First-principles data

Compound	System	Functional	Remark	N solution energy E_sol (NH3 as source, H2O as by-product) [eV per N]	Magnitude of the change in the vacuum-level step ΔE_vac due to doping [eV]
free-standing SnO2(110) thin film (rutile, P42/mnm, 6 cation layers)	2×1 cell, bare, doped with 2 N for O and 1 O vacancy per 43 Å² cell, dopants in the middle layers	r²SCAN on r²SCAN+rVV10 geometries	not checked against measurements	3.006	0.03